Computed values

an extra Mo atom in amorphous As2Se3, charge +5, mean over cells' lowest sites | DFT-r2SCAN (remark: a learned potential made the glass; the guest binds to a flaw of the glass in some cells) | Bader charge of Mo: 1.19 e | net magnetic moment (spin): 1 μB
shorted metal/AlN/metal structure ((0001)-oriented wurtzite film, Ru(0001) electrodes), 8 cation planes thick, hcp Ru strained to fit the film, abrupt single-domain model, with 1/3 H added for each outermost cation at its top interface | r²SCAN+rVV10 (remark: not checked against measurements) | energy per unit area for upward polarization relative to downward: -0.40 J m⁻² | first-order estimate of the voltage applied to the top electrode for equal stability of both polarities: 0.15 V
wurtzite GaN, vacancy–Fe complex (V_{N}–Fe_{Ga}), net magnetization 4 μB (q = 0), 3 μB (q = -1) | DD-r²SCAN (remark: such values missed their lab check) | emission bandwidth at 0 K for hole capture by a center of charge -1: 0.41 eV
cubic Y2O3 in Ia-3, Si on Y's site, charge 0, spin 1/2, on the Y site with 6 O at a mean 2.28 Å, about C1 symmetry, nucleus: O with 4 Y at 2.21 to 2.30 Å, 4.17 Å from the atom with the most spin | DD-PBE0 on HSE06 geometries (remark: this charge is never the stable one; the sign means little, as η is near 1) | quadrupolar coupling constant χ of oxygen-17: 0.81 MHz
low quartz (SiO₂), H–P complex (Hᵢ–P_{Si}), net magnetization 0 μB (q = 0), 1 μB (q = -1) | HISS (remark: one charge is never the lowest (negative U); one vibration describes it poorly; such values missed their lab check) | Huang-Rhys parameter for charge state 0, from the relaxed geometry of charge state -1: 87 | effective phonon frequency ħΩ for charge state 0 in the 0/-1 configuration coordinate diagram: 26 meV | effective phonon frequency ħΩ for charge state -1 in the 0/-1 configuration coordinate diagram: 36 meV | emission bandwidth at 0 K for hole capture by a center of charge -1: 0.67 eV
amorphous Ga-Zn oxide (Ga:Zn = 1:5), O atom (bonded to 4 Zn; 3.28 Å from the defect) at an O vacancy (charge +2; the missing O was bonded to 1 Ga and 3 Zn; nearest metals Ga at 2.0 Å, Zn at 2.1 Å, Zn at 2.6 Å, Zn at 2.7 Å and Ga at 3.2 Å) | LAK on r²SCAN geometries (remark: such values missed their lab check; a learned potential made the glass) | C_Q (e²qQ/h) of ¹⁷O: -2.03 MHz
gaseous LaEt2(OH), name: diethyl(hydroxo)lanthanum | binary-encounter-Bethe (BEB) theory on Hartree-Fock orbitals with an ωB97M-V threshold (remark: not checked against measurements) | electron-impact total ionization cross section (TICS) at 8 eV: 0.218 Å² | electron-impact total ionization cross section (TICS) at 10 eV: 1.32 Å² | electron-impact total ionization cross section (TICS) at 12 eV: 2.30 Å² | electron-impact total ionization cross section (TICS) at 15 eV: 4.32 Å² | electron-impact total ionization cross section (TICS) at 20 eV: 8.37 Å² | electron-impact total ionization cross section (TICS) at 30 eV: 13.9 Å²
W in Pm-3n, A15 structure, in shear on (001) along [110], other stresses relaxed | DFT-r2SCAN | true shear stress at a shear strain of 21%: 19.5 GPa | true shear stress at a shear strain of 24.5%: 21.0 GPa
aqueous-phase scission of the zinc–tellurium bond in Zn(OH)(H₂O)₂-TeH (a molecular model for ZnTe) by the OH⁻ ion, 1 M etchant, +3 explicit H2O, hydrolytic cleavage | PBE0-D3(BJ)/SMD//B3LYP-D4 (remark: this method missed its lab check; includes the metal's uptake of water; the metal may hold too few waters) | ΔG(separated reactants → reactant complex) at 25 °C: -31.3 kJ/mol | transition-state free energy relative to infinitely separated reactants at 25 °C (Zn–O bond forms as Zn–Te bond breaks): 13.1 kJ/mol | Gibbs energy ΔG of the post-reactive complex relative to the reactants at infinite separation (25 °C): 1.2 kJ/mol
Cr at the Σ19 (116)[1-10] symmetric tilt grain boundary in bcc Mo, substituting on the most open Mo site, one solute atom per 0.61 nm² | DFT-r2SCAN (remark: this method missed its lab check) | dopant or impurity segregation energy, bulk Mo substitutional site as zero (negative if trapped): -0.13 eV
otherwise bare Si(001)-2×1 surface with rebonded SB-type steps, reaction BH2* → BH* + H* (decomposition of an adsorbed fragment; the group's H moves to a surface Si atom that is three or more bonds from its site, and its B atom bonds to a surface Si atom that is two bonds from its site) at two neighbouring rebonded atoms at a step's foot (Si-BH2 and Si-H), surface supercell of 4.73 nm² | r²SCAN+rVV10 (remark: a bare dimer is flat rather than buckled in some state; its electronic state is in doubt; the steps were kept buckled, though a level form with spins is lower in some methods; the surface rearranged as it relaxed) | ΔZPE‡: -0.12 eV | difference in zero-point energy between products and reactants (products minus reactants): 0.01 eV
the first transition state in the aqueous cleavage of the Si-O bond of Si(CH3)2(OH)-OSiH3 (a cluster model of a low-k organosilicate) by two HF, 3 further explicit waters, etchant at 1 mol/L, its parts already together, associative path; at this point: Si-F forms and 4 H transfers | B3LYP-D4/C-PCM | silicon–oxygen separation along the bond to the leaving group: 1.640 angstrom | imaginary frequency magnitude: 149 1/cm | Si···F distance for the bond being formed: 2.400 angstrom | bond angle between the attacking and departing groups: 80 degrees